Calculated properties

Task: estimate the transition-state theory on RPBE with r2SCAN+rVV10's prefactor result for a single Mo adatom on Ta(110) with Si in a quarter of its top layer (remark: not checked against measurements; the added element's arrangement is assumed; the prefactor is assumed, and may be tenfold off).
Answer: rate constant k_ex(25 °C) per path for exchange with a surface atom 150 s⁻¹, rate constant k_ex(100 °C) per path for exchange with a surface atom 20000 s⁻¹, rate constant k_ex(250 °C) per path for exchange with a surface atom 5.4e+06 s⁻¹ and rate constant k_ex(400 °C) per path for exchange with a surface atom 1.2e+08 s⁻¹

Task: estimate the transition-state theory on PBEsol with r2SCAN+rVV10's prefactor result for a single W adatom on Mo(110) with Ni in a quarter of its top layer (remark: not checked against measurements; the added element's arrangement is assumed; the prefactor is assumed, and may be tenfold off).
Answer: rate constant k_ex(25 °C) per path for exchange with a surface atom 2.7e-07 s⁻¹, rate constant k_ex(100 °C) per path for exchange with a surface atom 0.0017 s⁻¹, rate constant k_ex(250 °C) per path for exchange with a surface atom 39 s⁻¹ and rate constant k_ex(400 °C) per path for exchange with a surface atom 10000 s⁻¹

Q: What does transition-state theory on r2SCAN+rVV10 give for a single Ru adatom on Cu(100) with Mg in a quarter of its top layer (remark: not checked against measurements; the adatom is metastable, as it's lower once it enters or rearranges the surface; the added element's arrangement is assumed; the prefactor is assumed, and may be tenfold off)?
A: The rate constant k_ex(25 °C) per path for exchange with a surface atom is 1.6e+07 s⁻¹, the rate constant k_ex(100 °C) per path for exchange with a surface atom is 2e+08 s⁻¹, the rate constant k_ex(250 °C) per path for exchange with a surface atom is 3.6e+09 s⁻¹ and the rate constant k_ex(400 °C) per path for exchange with a surface atom is 1.8e+10 s⁻¹.

Q: What does transition-state theory on RPBE with r2SCAN+rVV10's prefactor give for a single Ru adatom on W(110) with In in a quarter of its top layer (remark: not checked against measurements; the added element's arrangement is assumed; the prefactor is assumed, and may be tenfold off)?
A: The rate constant k_ex(25 °C) per path for exchange with a surface atom is 6.4e-20 s⁻¹, the rate constant k_ex(100 °C) per path for exchange with a surface atom is 1.4e-13 s⁻¹, the rate constant k_ex(250 °C) per path for exchange with a surface atom is 2.5e-06 s⁻¹ and the rate constant k_ex(400 °C) per path for exchange with a surface atom is 0.026 s⁻¹.